DFT results

formula; system; method; remark; result
bare Ir(111); "Cl atom (in Cl3Mo; bonded to Mo) of the adsorbed product of the step MoCl4* → MoCl3* + Cl* (earlier: MoCl5 dissociates at its bond to Cl), coverage 0.98 per nm²"; PBEsol ΔSCF on r²SCAN+rVV10 geometries; "its lab check passed, but had no case like this; the product may have lower forms; a charge-transfer final state, so the main line may lie higher"; Cl 2p3/2 binding energy (referenced to the Fermi level, calibrated to one measured line) 197.52 eV
clean Cu(100); Cl atom (bonded to Mo, and to 2 Cu of the surface) of intact adsorbed MoO2Cl2, coverage 0.99 per nm²; r²SCAN ΔSCF on r²SCAN+rVV10 geometries; "its lab check passed, but had no case like this; at best metastable, as a reacted form is lower"; Cl 2p3/2 binding energy (referenced to the Fermi level, calibrated to one measured line) 198.41 eV
(111)-oriented CoSi2 with a bare surface ending in the atomic planes Si, Co, Si; "Cl atom (bonded to W, and to Si of the surface; one of 3 alike) of intact adsorbed WCl5, coverage 0.91 per nm²"; PBEsol ΔSCF on r²SCAN+rVV10 geometries; "its lab check passed, but had no case like this; may be in another magnetic state; at best metastable, as a reacted form is lower"; Cl 2p3/2 binding energy (referenced to the Fermi level, calibrated to one measured line) 198.90 eV
OH- and H-passivated Si(100)-2×1 (one of each per dimer, OH lining one side of the row and H the other); "Cl atom (bonded to Ga; one of 3 alike) of intact adsorbed GaCl3, coverage 0.85 per nm²"; r²SCAN ΔSCF on r²SCAN+rVV10 geometries; "its lab check passed, but had no case like this; the surface is metastable, as it has a lower form"; binding energy E_b of the chlorine 2p3/2 level with respect to the vacuum level of the surface without adsorbates (calibrated to one measured line) 203.57 eV
fully NH-covered TiN(111), with NH on the N sites that continue the bulk lattice; "Cl atom (bonded to Ti of the surface; accepting an H bond from N; one of 2 alike) of reacted Cl2 (split into 2 × Cl (on Ti)), coverage 1.08 per nm²"; r²SCAN ΔSCF on r²SCAN+rVV10 geometries; "its lab check passed, but had no case like this; an idealized termination; other products may be lower"; Cl 2p3/2 binding energy (referenced to the Fermi level, calibrated to one measured line) 198.05 eV
clean Pt(111); "Cl atom (in ClH2Si; bonded to Si, and to Pt of the surface) of the adsorbed product of the step SiH2Cl2 → SiH2Cl* + Cl*, coverage 0.94 per nm²"; PBEsol ΔSCF on r²SCAN+rVV10 geometries; "its lab check passed, but had no case like this; the program warned about the relaxation's electronic state; the product may have lower forms"; Cl 2p3/2 binding energy (referenced to the Fermi level, calibrated to one measured line) 198.66 eV
AlN(10-10) with one NH2 adsorbed at each top-layer Al site and one H at each top-layer N site; "Cl atom (bonded to Ti; one of 4 alike) of intact adsorbed TiCl4, coverage 1.08 per nm²"; HSE06 ΔSCF on r²SCAN+rVV10 geometries; its lab check passed, but had no case like this; binding energy E_b of the chlorine 2p3/2 level with respect to the vacuum level of the surface without adsorbates (calibrated to one measured line) 202.40 eV
a-Si2N2O with 1.7 NH2/nm², 3.4 OH/nm² and 3.4 NH/nm²; "Cl atom (bonded to Zr; one of 4 alike) of intact adsorbed ZrCl4, coverage 0.85 per nm²"; r²SCAN ΔSCF on r²SCAN+rVV10 geometries; "its lab check passed, but had no case like this; one small patch, and a learned potential made the glass; the surface is metastable, as it has a lower form"; binding energy E_b of the chlorine 2p3/2 level with respect to the vacuum level of the surface without adsorbates (calibrated to one measured line) 203.63 eV
pristine monoclinic ZrO2(-111); Cl atom (bonded to Al) of intact adsorbed AlCl3, coverage 0.75 per nm²; r²SCAN ΔSCF on r²SCAN+rVV10 geometries; "its lab check passed, but had no case like this; at best metastable, as a reacted form is lower"; binding energy E_b of the chlorine 2p3/2 level with respect to the vacuum level of the surface without adsorbates (calibrated to one measured line) 204.01 eV
clean Al(111); "Cl atom (in BCl2; bonded to B, and to Al of the surface) of the adsorbed product of the step BCl3 → BCl2* + Cl*, coverage 0.91 per nm²"; RPBE ΔSCF on r²SCAN+rVV10 geometries; "its lab check passed, but had no case like this; the product may have lower forms"; Cl 2p3/2 binding energy (referenced to the Fermi level, calibrated to one measured line) 199.45 eV
clean Ti(0001); "Cl atom (bonded to 3 Ti of the surface; one of 2 alike) of reacted HfCl4 (split into Cl2Hf (on Ti) and 2 × Cl (on Ti)), coverage 0.84 per nm²"; r²SCAN ΔSCF on r²SCAN+rVV10 geometries; "its lab check passed, but had no case like this; other products may be lower"; Cl 2p3/2 binding energy (referenced to the Fermi level, calibrated to one measured line) 199.62 eV
clean Ge(100)-p(2×2) with buckled dimers; Cl atom (bonded to Ge of the surface) of the adsorbed product of the step TiCl4 → TiCl3* + Cl*, coverage 0.78 per nm²; HSE06 ΔSCF on r²SCAN+rVV10 geometries; "its lab check passed, but had no case like this; the product may have lower forms"; binding energy E_b of the chlorine 2p3/2 level with respect to the vacuum level of the surface without adsorbates (calibrated to one measured line) 202.94 eV